[r²SCAN] Sr3Al2Ge4 in C2/m: volume = 25 Å³ per atom
[r2SCAN+U] CsWH2F8 in P-1: field gradient Vzz (Cs) = 7.87 ×10²¹ V/m², field gradient's asymmetry (Cs) = 0.97, quadrupole coupling size (Cs) = 0.653 MHz, highest NQR line (Cs) = 0.126 MHz, field gradient Vzz (W) = -18.4 ×10²¹ V/m², field gradient's asymmetry (W) = 0.54
[r²SCAN] ScFeNiGe2 in I-4m2: resistivity times mean free path along worst axis = 33.0 ×10⁻¹⁶ Ω m²
[r²SCAN] Ba8In2Si in C2/m: formation energy = -0.3 eV per atom
[r²SCAN] Ta6NbRu2 in C2/m: nearest neighbours (Ta–Ru) = 2.76 Å, nearest neighbours (Nb–Ru) = 2.79 Å
[r²SCAN] Ca2Ni15Al2 in R-3m: site moments (Ca) = -0.04 μB, site moments (Al) = -0.03 μB
[r²SCAN] Ti4Ni5Cu in P4/mmm: permittivity at 633 nm (ε1) = 5.5, permittivity at 633 nm (ε2) = 15
[r²SCAN] Mg2ZnIn in Pmmm: reflectance (450 nm) = 83 %, reflectance (550 nm) = 81 %, reflectance (633 nm) = 72 %, reflectance (650 nm) = 71 %
[r2SCAN with spin–orbit coupling] NaAg2GaF6 in P21/c: r2SCAN gap with the coupling = 2.47 eV
[r²SCAN] NiCr2Se4 in C2/m: hole mass (along b) = 0.59 m_e, hole mass (normal to the ab plane) = 0.63 m_e, hole mass (along a) = 2.5 m_e
[r2SCAN shifted to the HSE06 gap] SrS2O7 in P-1: refractive index at long wavelengths = 1.46, electronic permittivity = 2.14, refractive index at 589 nm = 1.47, birefringence at long wavelengths = 0.013, birefringence at 589 nm = 0.013, Abbe number = 75
[r2SCAN shifted to the HSE06 gap] KSrBO3 in P63/mmc: refractive index at long wavelengths = 1.62, electronic permittivity = 2.61, refractive index at 589 nm = 1.63, birefringence at long wavelengths = 0.015, birefringence at 589 nm = 0.015, Abbe number = 60
[r2SCAN+rVV10] ordered K0.5Li0.5CaCl3 in R3: hole mass (in the ab plane) = 7.2 m_e, hole mass (along c) = 7.4 m_e
[r2SCAN+rVV10 shifted to the HSE06 gap] RaSrCl4 in P4/mmm: onset of direct absorption at 1 per μm = 6.56 eV, computed onset above band gap = 0.23 eV, onset of direct absorption at 10 per μm = 7.58 eV, direct absorption at 589 nm = 0.00 per μm, efficiency of an ideal solar cell 0.5 μm thick by direct absorption = 0.0 %
[r²SCAN] Ta2W2Ru in I4/mmm: shear modulus = 108 GPa, Young's modulus = 288 GPa, Poisson ratio = 0.33, density = 17 g/cm³, hydrostatic bulk modulus = 279 GPa, universal anisotropy index = 0.13
[r²SCAN] SnP7 in P21/c: electron density of states mass = 2.2 m_e, effective density of conduction states at 300 K = 8e+19 per cm³, distance to the next conduction band = 0.00 eV, hole mass = 0.53 m_e, hole density of states mass = 0.66 m_e, effective density of valence states at 300 K = 1.3e+19 per cm³